Simulation summary

r2SCAN gives the AgPd$_{2}$Sn$_{2}$(10$\bar{1}$0) surface (P$\bar{3}$m1, No. 164) (3.9 Å thin film) an electronic density of states near the Fermi level (within about 0.2 eV) of 0.488 states/eV per atom.
PET-OMat-S (machine-learned potential) predicts that Al$_{3}$NiPt$_{2}$ (R3m, No. 160) has a polycrystalline shear modulus in the Voigt-Reuss-Hill approximation of 20.81 GPa, a VRH Young's modulus of 59.30 GPa, a C11 of 151.1 GPa, a C12 of 110.8 GPa, a C13 of 125.2 GPa and a C33 of 178.1 GPa.
r²SCAN+SOC gives a neutral Sn-on-Ga antisite in Zr4GaSnC2 (P-6m2) (32-atom cell, from the pure elements) (remark: doubtful: it includes the strain energy of another functional's geometry) an E$_{f}$ of -0.28 eV.
HSE12 gives Cu$_{3}$KP$_{2}$Rb$_{2}$ (R$\bar{3}$m, No. 166) a theoretical band-gap energy of 2.37 eV.
SCAN+rVV10 gives an atomically thin sheet of Mo$_{4}$S$_{5}$Se$_{2}$Te (Pm, No. 6) (3-layer) a theoretical minimum vertical band gap of 0.701 eV.
r²SCAN+D3(BJ) predicts that Mo$_{3}$S$_{2}$Se$_{6}$V (Pm, No. 6) has a formation energy from the elements of -0.82 eV atom⁻¹.
LDA gives AgAu$_{4}$Ca$_{2}$Ga$_{3}$ (P$\bar{4}$m2, No. 115) an electronic density of states near the Fermi level (within about 0.4 eV) of 0.410 states/eV per atom.
r²SCAN+SOC predicts that BiGaSn (I4mm, No. 107) has a formation energy from the elements of 0.23 eV atom⁻¹.
WC gives a Pb dopant on an In site in Au$_{2}$InSr (R$\bar{3}$m, No. 166) (1 out of 8) an electronic density of states near the Fermi level (within about 0.4 eV) of 0.456 states/eV per atom.
r2SCAN predicts that an Al dopant on a Zn site in N$_{3}$Ti$_{4}$Zn (P6$_{3}$/mmc, No. 194) (Al doping level: 12.5%) has an electronic density of states near the Fermi level (within about 0.4 eV) of 0.431 states/eV per atom.
PBEsol predicts that the dysprosium monosulfide(110) surface (Fm$\bar{3}$m, No. 225) (3.9 Å thin film) (remark: not the ground state) has a WF of 2.55 eV.
LDA predicts that a neutral O interstitial defect in γ-vanadium dihydride (V-rich environment, 24 atoms per supercell) has an E$_{f}$ of -1.42 eV.